Simulation summary

Calculations on the band of the Si-O stretch of OH bonded to Hf and Si (mixed with the motion of the slab's own bonds; one mode per cell) at the reacting site before the step O-HfCl3* + NH3 → O-HfCl2(NH2)* + HCl (earlier: HfCl4 binds at O-H and loses Cl as HCl) on alpha-cristobalite SiO₂ (101) surface carrying 4.9 × 10¹⁴ single silanols/cm² (1.6 nm² cell) with rev-vdW-DF2 (remark: such values missed their lab check in r2SCAN+rVV10; less sure, as it couples to atoms that were held) yield a harm. freq. of 800 cm⁻¹.
Calculations on an O atom (in C8H8O2Ru; bonded to C; one of 2 alike) of the adsorbed product of the step Ru(chd)(CO)3 → Ru(chd)(CO)2* + CO (chd = 1,3-cyclohexadiene) on (0001)-oriented β-Si₃N₄ with surface concentrations of 6.0 × 10¹⁴ NH₂/cm² and 6.0 × 10¹⁴ NH/cm² (coverage 0.67 per nm²) with PBEsol ΔSCF on r2SCAN+rVV10 geometries (remark: not checked against measurements; the product may have lower forms) yield a core-level O 1s binding-energy shift (relative to O bonded to C in gaseous Ru(chd)(CO)3) of -2.46 eV.
Calculations on an O atom (of a hydroxyl; neighbours Ga at 1.94 Å (which has 4 O), Zn at 2.19 Å (4 O), Zn at 2.21 Å (4 O); H at 0.989 Å; 0.99 Å from the defect) at interstitial H (charge +1; as a hydroxyl; nearest metals Ga at 2.4 Å, Ga at 2.6 Å, Zn at 2.7 Å, Zn at 2.9 Å and In at 3.2 Å) in low-density non-crystalline InGaZnO₄ (mass density 4.75 g/cm³) with LAK ΔSCF on r2SCAN geometries (remark: a learned potential made the glass; without the cell's charged background, about 0.2 eV higher per unit of positive charge) yield a ΔEB(O 1s) with respect to the pristine-film O average of 1.79 eV.
Calculations on V_O at the 180° (010) DW in polar o-phase HfO₂ (Pca2_1) (with the tetragonal pattern kept and the polar layers in register, charge +2, defect at (0.25, 0.75, 0.25) of the non-polar parent's cell, 3-fold O site, one defect per 53 Å² of wall, wall moving with oxygen staying in its cation tetrahedron) with HSE06 on r2SCAN+rVV10 geometries (remark: not checked against measurements) yield a domain-wall propagation barrier in the absence of the defect, at equal wall area of 0.254 eV.
With optB88-vdW//rev-vdW-DF2, we obtain for the loss of one H atom from adsorbed CCHCHCO to the Mo(110) surface, leaving CCCHCO* and H* (remark: the same calculation in rev-vdW-DF2 missed its lab check) an activation energy from the adsorbed reactant of 1.18 eV.
Calculations on electron-impact ion-pair formation from gas-phase Se(NH₂)₂ yielding Se(NH₂)⁺ and NH₂⁻ with CCSD(T)//ωB97X-D3(BJ) (remark: not checked against measurements) yield a thermochemical threshold at 0 K of 10.08 eV.
Calculations on the reaction SiH4* → SiH3* + H* on Ni/Si-terminated NiSi(111) precovered with 1.3 (Cp) per nm² (1.54 nm² cell) with harmonic transition-state theory on RPBE//rev-vdW-DF2 (remark: an adsorbed state may be short-lived; the barrier may be too low, as DFT didn't follow the whole path; the reactant is unbound in this method, so this means little) yield a 200 °C forward rate constant, log10(k/s⁻¹) of 8.8, a 300 °C forward rate constant, log10(k/s⁻¹) of 9.1 and a 400 °C forward rate constant, log10(k/s⁻¹) of 9.3.
Calculations on single Zr atom on a freestanding h-BN sheet, one layer thick, with one N atom removed (where it lands from above, in a periodic sheet of 71 atoms) with r2SCAN+rVV10 yield a HOMO level, with the atom-side vacuum level as zero of -3.67 eV and an E_LUMO − E_vac (atom side) of -2.70 eV.
With PBEsol on rescaled r2SCAN geometries, we obtain for a freestanding (111) thin film (t = 0.62 nm) of Cu (copper) in Fm3̄m (3 atomic layers, with 9 Cl atoms/nm² adsorbed in an ordered layer on the top face, 300 K, current along [1-21]) (remark: not checked against measurements; the adsorbed atoms are so close that they probably repel and overlap) a ballistic conductance divided by width (Gb/W) of 8.71 G₀/nm, a G_ballistic/A of 1.09 ×10¹⁵ S/m², a ballistic conductance per area normalized to the bulk value of 0.962, a fraction of bulk conductivity at the same constant scattering time of 0.808 and a G_bal/G_bal,clean along the same crystal direction of 0.908.
Calculations on the reaction Si2H6(g) + H* → SiH3* + SiH4(g) (exchange with a surface group; the two bonds swap partners) at a surface Ge atom on Ge(001) surface with a 2×1 surface unit cell and H termination (2.56 nm² cell) with transition-state theory on ωB97M-V//r2SCAN+rVV10 with a CCSD(T) cluster correction (remark: not checked against measurements) yield a log10 of the reaction rate per free site in s⁻¹ from the gas at 1 Torr and 300 °C of -15.6, a log10 of the reaction rate per free site in s⁻¹ from the gas at 1 Torr and 400 °C of -12.8, a log10 of the reaction rate per free site in s⁻¹ from the gas at 1 Torr and 500 °C of -10.7, a log10[k(300 °C)/s⁻¹], starting from the adsorbed state of -8.9, a log10[k(400 °C)/s⁻¹], starting from the adsorbed state of -5.6 and a log10[k(500 °C)/s⁻¹], starting from the adsorbed state of -3.1.
Calculations on N on O's site in amorphous In-Ga-Zn oxide (In:Ga:Zn = 2:3:1) (mean over 6 sites with 1 In + 2 Ga around the replaced O) with HSE06 (remark: a learned potential made the glass; not checked against measurements, and a related check on crystals missed; a single hole may be bound too weakly) yield an effective correlation energy U_eff of 0.01 eV.
With LAK + Boltzmann transport with a constant mean free path, we obtain for Ca₃Ir₄Si₄ in I4̄3m (r2SCAN structure) (remark: the same calculation in r2SCAN missed its lab check) a low-field Hall coefficient R0 at T = 295 K of -0.779 ×10⁻¹⁰ m³/C.
Calculations on SiCl₄/anatase-TiO₂(001), clean surface (coverage 0.78 per nm², reacted: split into SiCl3 (on O and Ti) and Cl (on Ti), 1 Si-Cl bond opened) with ωB97M-V//r2SCAN+rVV10 (remark: not checked against measurements; the real surface's reconstruction is left out; other products may be lower) yield a reaction energy for chemisorption from the gas, with reaction at the surface (negative = exothermic) of -2.78 eV.
With ωB97X-D3(BJ), we obtain for gaseous CuF(dmap)⁻ (singlet, anion of: (1-dimethylamino-2-propoxo)fluorocopper) a q_Hirshfeld(Cu) of 0.18 e, a q_Hirshfeld(F) of -0.55 e and a Hirshfeld charge on the 1-dimethylamino-2-propoxo ligand of -0.63 e.
With r2SCAN+rVV10, we obtain for tetrakis(dimethylamido)hafnium adsorbed on a full inhibitor layer of benzaldehyde (bound by benzaldehyde → C7H5O* + ½ H2; 2.5 per nm²), less one molecule per cell, on clean Ru(0001) surface (1.57 nm² cell) (remark: the inhibitors move aside, over an unknown barrier) a nearest-neighbour distance from the molecule's Hf to inhibitor O of 2.26 Å, a h(Hf) of the precursor above the uppermost heavy atom of the unperturbed layer of 3.0 Å and a net QTAIM (Bader) charge of the adsorbed species of 0.17 e.
Calculations on cobalt-doped Hf₀.₅Zr₀.₅O₂ in the polar Pca2_1 phase, Co on 3.12% of cation sites with compensating V_O on 1.56% of O sites (stress-free, one quasi-random Zr16Hf15CoO63 cell) with LDA (remark: not checked against measurements) yield a unit-cell dimension a of 5.188 Å, a b of 4.994 Å and a lattice constant c of 5.023 Å.
Calculations on the band of the symmetric Si-Cl stretch of Cl bonded to Si (one mode per cell) at the reacting site after the step SiH2Cl2(g) → SiHCl2* + H* (at neighbouring atoms of two dimers in one row (bare Ge and bare Ge)) on adsorbate-free Si(001)-(2x1) (2.4 nm² cell) with r2SCAN+rVV10 (remark: the product may have lower forms) yield a d_avg of the bonds involved in the stretching mode of 2.054 Å, an axial component of the bond's Cartesian interatomic force constant of 14.4 eV/Å² and a contribution of the assigned motion to the band of 75 %.
With PBEsol on r2SCAN geometries, we obtain for B substituting for Si at the (110) antiphase boundary in SiC (silicon carbide) in F4̄3m (after sliding sideways from the ideal structure, charge -1) (remark: not checked against measurements; the reference site may not be converged) an E_seg at the site nearest the fault plane, negative for binding of -0.617 eV.
With LAK + Landauer transport, we obtain for the fcc Rh(001) / 6.9 O atoms per nm² / fcc Rh(001) junction (listed from the bottom up, close-packed rows parallel) (remark: the same calculation in r2SCAN missed its lab check on sharp joins of pure metals; an idealized interface; a lower structure may exist) a RA of 0.316 fΩ m², an average reflection probability R of 43.2 % and an areal Landauer conductance of 1.367 ×10¹⁵ S/m².
Calculations on the gas-phase dissociative ionization e⁻ + TeCl(NEtMe) → TeCl + NEtMe⁺ (rearranged) + 2 e⁻ with CCSD(T)//ωB97X-D3(BJ) (remark: not checked against measurements) yield a thermochemical threshold at 0 K of 7.24 eV.
With HSE06, we obtain for N≡Si3 in place of •Si≡Si3 near the (001) Si/HfO₂ interface (0.7 Å into the Si from interface 2, the lower (001) face of Si against HfO2) (remark: one site in one model; its depth differs with its charge; this method missed its lab check) a Fermi-contact term A_iso for Si-29, atom of highest spin density, q = -1 of -230.0 MHz.
Calculations on an O atom (neighbours Ga at 1.82 Å (which has 4 O), In at 2.13 Å (6 O), In at 2.31 Å (5 O); 2.36 Å from the defect) at an O vacancy (charge 0; the missing O was bonded to 2 Ga and 1 Zn; nearest metals Ga at 1.4 Å, Ga at 1.5 Å, Zn at 2.1 Å, Ga at 2.8 Å and Ga at 3.7 Å) in amorphous In-Ga-Zn-O (In:Ga:Zn = 2:1:1) with LAK ΔSCF on r2SCAN geometries (remark: not checked against measurements; a learned potential made the glass) yield a ΔEB(O 1s) with respect to the pristine-film O average of 0.11 eV.
Calculations on gaseous Mo(NtBu)H2 (name: (tert-butylimido)dihydridomolybdenum) with ωB97M-V//ωB97X-D3(BJ) yield a weight of Mo-centered 4d orbitals in the relaxed anion's excess-electron orbital of 65 %, a weight of N-centered 2p orbitals in the relaxed anion's excess-electron orbital of 14 %, a weight of H-centered 1s orbitals in the relaxed anion's excess-electron orbital of 4 %, a weight of the relaxed anion's excess-electron orbital outside the span of the occupied free-atom shells of 7 % and an rms radius of the anion orbital holding the extra electron after geometry relaxation of 1.7 Å.
Calculations on YPd₅Al₂ in I4/mmm (r2SCAN structure) with HSE06 yield a ballistic-limit conductance per cross-sectional area, current crossing the (001) plane of 0.227 ×10¹⁵ S/m², a ballistic-limit conductance per cross-sectional area, current crossing the (100) plane of 0.376 ×10¹⁵ S/m², a ballistic-limit conductance per cross-sectional area, current crossing the (110) plane of 0.426 ×10¹⁵ S/m², a ballistic-limit conductance per cross-sectional area, current crossing the (101) plane of 0.375 ×10¹⁵ S/m² and a ballistic-limit conductance per cross-sectional area, current crossing the (111) plane of 0.419 ×10¹⁵ S/m².
With ωB97M-V/SMD//B3LYP-D4, we obtain for aqueous-phase Si–H scission by OH⁻ in the SiH(SiH₃)₂-H cluster model of Si (3 further explicit waters, etchant at 1 mol/L, an alternative to the lowest path found, associative path) (remark: this method missed its lab check) an overall free-energy barrier ΔG‡ (25 °C, largest climb from the reactants or any earlier minimum) of 68.8 kJ/mol.
Calculations on an intermediate of the gas-phase ligand exchange WH2Cp2 + AlH3 → WH3Cp + AlH2Cp (singlet, with both the old and the new bonds) with ωB97M-V//ωB97X-D3(BJ) (remark: not checked against measurements; strong spin-orbit coupling is left out) yield a 298 K enthalpy referenced to the isolated reactants of -9.2 kJ/mol.
With rev-vdW-DF2//r2SCAN+rVV10, we obtain for the reaction Al* + NH3(g) → Al(NH3)* at the added Al atom (originally bonded to 5 F) on α-AlF3(01-12) with one added AlF3 unit (1.92 nm² cell) (remark: not checked against measurements; a state may be metastable) a ΔE_rxn for the ligand-uptake step of -1.10 eV.
Calculations on gaseous Mo(cod)(CO)3 (name: tricarbonyl(1,5-cyclooctadiene)molybdenum) with ωB97M-V//ωB97X-D3(BJ) (remark: not checked against measurements; far from the other functionals) yield an AIE of 6.59 eV.
With PBE0-D3(BJ)//ωB97X-D3(BJ), we obtain for the dissociation of RhOI₂ into RhI₂ and O in the gas phase (remark: not checked against measurements; a ground state's spin is unsure) a bond dissociation energy at 0 K of 3.53 eV.
With r2SCAN, we obtain for an O vacancy near where Al₂O₃ meets the (0001) face of 4H-SiC (0.5 Å into the amorphous Al2O3 from interface 2, the C face, (000-1), of 4H-SiC against Al2O3, at a site bonded to 1 Al + 1 C, Fermi level at the VBM of 4H-SiC, against O2 molecules) (remark: one site in one model; includes a wider rearrangement of the stack; the carrier is trapped on other atoms nearby; not converged with the cell's size; not checked against measurements) a ΔHf (q = -1) of 3.92 eV.
With rev-vdW-DF2, we obtain for solid In(C6H14NS)2Cl (C6H14NS has SMILES CN(C)CC(C)(C)[S-]) (molecular crystal, space group P212121, 4 formula units per primitive cell) an average In-Cl bond distance of 2.465 Å, an average In-S bond distance of 2.461 Å, an average In-N bond distance of 2.472 Å, a shortest intermolecular sulfur–hydrogen contact distance of 2.87 Å, a shortest intermolecular chlorine–hydrogen contact distance of 2.83 Å and a shortest intermolecular H···H distance of 2.23 Å.
Calculations on the gas-phase dissociative electron attachment e⁻ + InCl2I → InClI⁻ + Cl with CCSD(T)//ωB97X-D3(BJ) (remark: not checked against measurements) yield a thermochemical threshold at 0 K of 0.30 eV.